Formula  Symmetry  Functional  Remark  Result
monoclinic TiCr2O8  C2/c, monoclinic  r²SCAN+rVV10  -  bulk modulus 17 GPa
tetragonal Ba4Sb2N  I4/mmm, tetragonal  r²SCAN+rVV10  -  magnitude of the N quadrupole coupling constant 0.402 MHz; highest nuclear quadrupole resonance frequency of nitrogen 0.301 MHz
Yb2W2C3  C2/m  r²SCAN  -  intraband plasma frequency 2.41 eV; rms band velocity at the Fermi level 1.72 ×10⁵ m/s; resistivity–mean free path product (ρλ) 22.3 ×10⁻¹⁶ Ω m²; min. plasma freq. 1.81 eV; largest principal plasma frequency 3.11 eV; ρλ product along the best axis 14.4 ×10⁻¹⁶ Ω m²
orthorhombic V2O3F  Amm2, orthorhombic  r²SCAN+U  -  shortest V–O bond length 1.73 angstrom; shortest V–F bond length 1.98 angstrom
Cu3FeCmTi3O12  R-3  r²SCAN+U  One compound that might be among its lowest competing phases, FeCm5Ti4O17 (structure by analogy, space group P2_1/c, with 108 atoms in its primitive cell), went uncalculated, so the energy above the hull may be too low  E above hull 9 meV/atom
monoclinic SnZnBa2  P2_1/m, monoclinic  r²SCAN  -  absorption cross section per unit volume of a small sphere in water from 400 to 700 nm 21 μm²/μm³; absorption cross section per unit volume of a small sphere in water from 700 to 1350 nm 5.7 μm²/μm³
tetragonal Mo2PaSrO8  I-4, tetragonal  r²SCAN+U  -  theoretical Eg^dir 0.96 eV; theoretical band gap including spin-orbit coupling 0.89 eV
monoclinic TcPbO4I  C2/m, monoclinic  r²SCAN  -  band gap Eg neglecting spin-orbit coupling (r2SCAN) 1.36 eV